Computed values

1. plutonium(III) fluoride (PuF$_{3}$) in P6$_{3}$/mmc, hexagonal: LDA+U largest local spin magnetic moment μ$_{spin}$ 4.405 μ_B
2. Cd$_{5}$HgSTe$_{5}$ in Pmm2, orthorhombic: PET-OMat-S (machine-learned potential) K$_{0}$ 36 GPa
3. Pb$_{2}$ScBiO$_{6}$ in Fm$\bar{3}$m, cubic: LAK (remark: doubtful) m$_{h}$* (harmonic average over directions) 1.642 mₑ
4. GeSi4C5 in P3m1: DFT-PBEsol formation energy -0.13 eV per atom